Simulation summary

According to r2SCAN, LaCuSiS4 in Ama2, no. 40 has a formation energy of -1.3 eV per atom.